First-principles data

We ran r²SCAN+rVV10 on the (101) surface of Mg2HgCdSe4 (space group I-42m) (ending in half a plane of Se over Hg and, on the other side, ending in half a plane of Se over Mg, Se and Cd) and found that its surface energy γ̄ (mean of top and bottom surfaces) is 0.63 J m-2, its filled surface-state level above Ev is 0.95 eV and its mean direction-averaged surface stress (tensile positive) is 0.0 N/m.

When a hydrogen interstitial (H_{i}) in Bi7Ta3O18 (space group P1, triclinic) (in the growth limit that most favours this defect) is calculated with r²SCAN with HSE06 band edges, the E_f(q = +1, EF = E_VBM) is -1.36 eV and the E_f(q = -1, EF = E_VBM) is 4.10 eV.

We ran r²SCAN on an Al2(SeO4)3(10-14) slab (space group R-3, rhombohedral) (terminated by O over O and AlO) and found that its filled surface-state level above Ev is 0.23 eV, its bulk CBM minus lowest unoccupied surface-state energy is 0.15 eV and its direction-averaged surface stress (tensile positive) is 0.9 N/m.

We ran r²SCAN on a Cu2In2SeS3(001) slab (space group C2, monoclinic) (terminated by Cu over S and, on the other side, terminated by S over In) and found that its surface energy γ̄ (mean of top and bottom surfaces) is 0.50 J m-2 and its mean direction-averaged surface stress (tensile positive) is -0.1 N/m.

When vanadium at the germanium position in TlLaGeSe4 (space group Pbca, orthorhombic) is calculated with r²SCAN+rVV10 with HSE06 band edges, the full width at half maximum of the emission band at 300 K for electron capture at charge +1 is 0.31 eV.

We ran r²SCAN with HSE06 band edges on a tantalum-on-indium antisite (TaIn) in Ba2InTaO6 (space group Fm-3m, cubic) (in the growth limit that most favours this defect) (remark: further charges may be stable) and found that its defect formation energy E^f for a mid-gap Fermi level is -1.02 eV.

When a PuPt(001) slab (space group Cmcm, orthorhombic) (terminated by PuPt over PuPt) is calculated with r²SCAN, the out-of-plane displacement of outer plutonium atoms (positive away from the slab centre) is -0.06 Å and the out-of-plane displacement of outer platinum atoms (positive away from the slab centre) is -0.21 Å.

When dilute-limit As incorporation in TiFe6Ge6 (space group P6/mmm, hexagonal) is calculated with r²SCAN (remark: it replaces Ge; with a chemical potential of 0.0 eV for the replaced atom), the solution energy relative to the elemental solute is -0.15 eV.

We ran r²SCAN on the (110) surface of MgZn2S3 (space group Cmc21) (ending in MgZnS2 over Zn2S2, from the bulk band edges) and found that its EA is 3.06 eV.

When oxygen vacancy migration in KRaGdWO6 (space group F-43m, cubic) (ion charge: -2, path: the easiest) is calculated with HSE06 on a learned potential's paths, the migration energy is 1.39 eV.

When an indium-on-molybdenum antisite (InMo) in LiInMo3O8 (space group P3m1, trigonal) (in the growth limit that most favours this defect) is calculated with r²SCAN with HSE06 band edges (remark: further charges may be stable), the E_f(q = +1, EF = E_VBM) is 1.27 eV, the E_f(q = 0, EF = E_VBM) is 2.44 eV and the E_f(q = -1, EF = E_VBM) is 4.45 eV.

We ran r²SCAN+rVV10 on a HgSnS(100) slab (space group P2_1/m, monoclinic) (terminated by Hg over Hg and, on the other side, terminated by Sn over 2 S) and found that its surface energy γ̄ (mean of top and bottom surfaces) is 0.27 J m-2 and its mean direction-averaged surface stress (tensile positive) is 0.2 N/m.

When interstitial Zn in ZnTe (space group F-43m) (in the growth that favours it most) is calculated with r²SCAN+rVV10 with HSE06 band edges, the defect formation energy E^f for a mid-gap Fermi level is 2.32 eV.

When the silicon–silicon complex (SiAl–SiAl) in AlN is calculated with HSE (remark: shallow levels aren't counted), the maximum stable defect charge q is 2 e and the lower limit of the stable charge-state range is 0 e.

When N vacancy in C2H10N2O6P2Zn2 (space group P21/c) is calculated with r²SCAN+rVV10 with HSE06 band edges, the zero-phonon line for electron capture in charge state 0 is 3.91 eV, the relaxation energy for electron capture in charge state 0 is 2.69 eV, the Eem (radiative e⁻ capture, initial charge 0) is 1.22 eV and the full width at half maximum of the emission band at 300 K for electron capture at charge 0 is 1.17 eV.

We ran PBE0 on the tantalum–yttrium complex (TaHf–YHf) in HfO2 (space group Pca2_1, orthorhombic) (remark: some electrons of Ta_Hf–Y_Hf(-4) may be the host's own; some electrons of Ta_Hf–Y_Hf(-5) may be the host's own; Ta_Hf–Y_Hf(-5) may not be converged) and found that its ε(4−/5−) − Ev is 6.07 eV.

We ran r²SCAN with HSE06 band edges on Ce on Zr's site in Mg4ZrN4 (space group P-1) and found that its no. of unpaired electrons for defect charge +3 is 1, its no. of unpaired electrons for defect charge +2 is 0.00, its no. of unpaired electrons for defect charge +1 is 1 and its no. of unpaired electrons for defect charge 0 is 0.00.

We ran HSE on a selenium–tungsten divacancy (VSe–VW) in 2H-WSe2 (space group P6_3/mmc, hexagonal) (remark: a lower state of v_Se–v_W(-1) may be missing; the host may rearrange around v_Se–v_W(-2)) and found that its ε(−/2−) − Ev is 1.30 eV and its Ec − ε(−/2−) is 0.15 eV.

We ran r²SCAN on dilute-limit S incorporation in V2GaC (space group P6_3/mmc, hexagonal) (remark: it replaces Ga) and found that its heat of solution ΔH_sol at the solubility limit is 1.92 eV and its volume change is -2.9 Å³ per solute atom.

When a neutral Sc vacancy in ScRhIrSi2 (space group I-4m2) (Sc-rich) is calculated with r²SCAN, the E_form is 3.74 eV.

We ran r²SCAN on a Rb7Au5O2(001) slab (space group Immm, orthorhombic) (terminated by Au over 2 Rb) and found that its direction-averaged surface stress (tensile positive) is 0.2 N/m.

We ran r²SCAN with HSE06 band edges on nitrogen at the oxygen position (NO) in SbP5O14 (space group Pnma, orthorhombic) (8d site (0.12, 0.5, 0.68)) and found that its full width at half maximum of the emission band at 300 K for electron capture at charge 0 is 0.89 eV.

We ran r²SCAN with HSE06 band edges on chlorine at the oxygen position (ClO) in LaOS (space group Cmce, orthorhombic) (in the growth limit that most favours this defect) (remark: further charges may be stable) and found that its E_f(q = +1, EF = E_VBM) is 1.60 eV.

When a BaMg2Ge2(101) slab (space group I4/mmm, tetragonal) (terminated by Mg over Ge and, on the other side, terminated by Ba over Mg) is calculated with r²SCAN, the surface energy γ̄ (mean of top and bottom surfaces) is 0.95 J m-2 and the mean direction-averaged surface stress (tensile positive) is 0.7 N/m.